Simulation summary

Formula & Space group & System & Functional & Remark & Result \\
\hline
palladium (Pd) & Fm3̄m & Cd impurity on the (111) surface, surface: unreconstructed (557), step type: A, terrace width: 13.4 Å, step length per Cd: 8.2 Å, substitution site: mid-terrace Pd (top layer) & PBEsol & - & perpendicular distance d_⊥ above the bulk-terminated terrace 0.25 Å; shortest Cd-Pd interatomic distance 2.76 Å \\
a-SiO₂ with 4.1 OH/nm² & - & reaction O-H* + (O)2GaEt* → (O)3Ga* + C2H6 (later ligand exchange; following O-H* + GaEt3 → O-GaEt2* + C2H6 and then O-H* + O-GaEt2* → (O)2GaEt* + C2H6; the grafted Ga is bonded to two O of the surface), lateral cell area of 1.45 nm² & transition-state theory on RPBE//r2SCAN+rVV10 & r2SCAN+rVV10 missed its lab check on barriers; may be largely strain; one patch of a glass that a learned potential made & log10(k/s⁻¹) at 100 °C -11.7; log10(k/s⁻¹) at 200 °C -6.7; log10(k/s⁻¹) at 300 °C -3.3; log10(k/s⁻¹) at 400 °C -1.0 \\
p(2×2) asymmetric-dimer reconstruction of clean Si(100) & - & Cr atom (bonded to 6 C) of intact adsorbed Cr(CO)6, adsorbate coverage of 0.85 per nm² & HSE06 ΔSCF on r2SCAN+rVV10 geometries & its lab check passed, but had no case like this; its calibration, in a metal, may not carry over; less sure, as electrons probably drifted into a level that the hole pulls down; less sure for a transition metal in a compound & Cr 2p3/2 binding energy (referenced to the vacuum level of the adsorbate-free surface, calibrated to one measured line) 580.25 eV \\
N–O bond cleavage in adsorbed NO on Ni(111), leaving N* and O* & - & - & optB88-vdW//rev-vdW-DF2 & not checked against measurements & reaction energy at infinite separation of the adsorbed species -1.06 eV \\